First-principles data

[r²SCAN] AlCu3 (space group Pmmn, #59), isolated Ga solute atom (remark: it replaces Al): heat of solution at saturation = 0.01 eV, change of volume = 0.4 Å³ per solute atom